DFT results

With r2SCAN+rVV10, we obtain for a single Ni adatom on W(211) (remark: this method missed its lab check on barriers; the program warned about an electronic state; the slab's magnetism may be an artefact) a lowest hopping diffusion barrier of 0.522 eV and an adatom migration barrier for hopping in the second most favourable direction of 1.256 eV.